Computed values

At the LAK level, neutral antisite phosphorus on the indium sublattice in tetragonal Pt₄InP in P4/mmm, No. 123 (periodic cell with 24 atoms) shows a near-Fermi-level density of states (DOS, window half-width ≈ 0.4 eV) of 0.325 states/eV per atom.
At the HISS level, an isolated sheet of monoclinic Sn₂ZrF₈ in C2/m, No. 12 (1L) shows an electron effective mass of 1.22 m_0.
At the DFT-PBEsol level, neutral antisite lanthanum on the barium sublattice in rhombohedral Ba₂LaRuO₆ in R3̄, No. 148 (periodic cell with 30 atoms) (remark: not the ground state) shows a computed largest energy gap near the Fermi level of 1.545 eV and a computed E_LUMO − E_HOMO of 0.000 eV.
At the DFT-r2SCAN level, the (112̄0) face of hexagonal V₄AlC₂P in P6̄m2, No. 187 (thickness t = 5.9 Å) shows a near-Fermi-level density of states (DOS, window half-width ≈ 0.2 eV) of 0.815 states/eV per atom.
At the HSE06+D3 level, a sheet of B2S2O9 in C2 (2 layers) shows a computed E_gap of 9.41 eV.
According to DFT-HSE06, a neutral missing antimony atom (site 1 of 3) in rhombohedral Al₄PSb₃ in R3m, No. 160 (periodic cell with 32 atoms) has a computed largest energy gap near the Fermi level of 0.407 eV and a computed E_LUMO − E_HOMO of 0.000 eV.
According to DFT-HSE06, a substitutional iridium impurity at the tantalum site in wolframite-type ScTaO₄ (doped with 12.5% iridium) has a cell parameter a of 4.789 Å, a cell length b of 5.675 Å, a unit-cell edge length c of 5.114 Å, an average bond length at the dopant site (6 nearest neighbors) of 1.963 Å and an atomic volume change ΔΩ/Ω_0 of -0.350 %.
At the SevenNet-l3i5 (machine-learned potential) level, the (001) surface of Ir2Si in Pnma (15.3 Å film) shows a surface energy of 2.02 J m-2.
At the r2SCAN+D3(BJ) level, the (101̄0) face of rhombohedral MgY₃N in R3̄c, No. 167 (thickness t = 5.9 Å) shows a near-Fermi-level density of states (DOS, window half-width ≈ 0.2 eV) of 0.880 states/eV per atom.
According to DFT-PBEsol, trigonal RuIrPd in P3m1, No. 156 has a bulk elastic modulus of 300 GPa.
At the SOGGA level, the (100) surface of Sc6GeTe5 in C2/m (10.0 Å film) (remark: doubtful: it includes the strain energy of another functional's geometry) shows a surface energy of 1.02 J m-2.
At the PET-OMAD-S (machine-learned potential) level, CdSnBi2 in I-42d shows a lowest zone-centre optic mode frequency (negative when imaginary) of 12.04 1/cm.
At the DFT-r2SCAN level, the (100) face of tetragonal Li₂AgAsS₄ in I4̄2m, No. 121 (thickness t = 8.3 Å) shows an ionization potential (IP) of 5.92 eV.
According to mBJ, orthorhombic ZrSnS₄ in Imma, No. 74 has a harmonic average of the effective mass of holes over crystal directions of 0.917 m_0.
At the r2SCAN+rVV10 level, the (110) face of tetragonal Mg₂Rh in I4/mmm, No. 139 (thickness t = 8.9 Å) (remark: doubtful: it includes the strain energy of another functional's geometry) shows a surface energy of 1.62 J m-2.
According to r2SCAN+rVV10, substitutional phosphorus in rhombohedral graphite (C) (sublattice concentration 1/50) (remark: doubtful) has a net spin magnetisation per cell of 0.481 μ_B and a max. atomic spin moment m_s of 0.042 μ_B.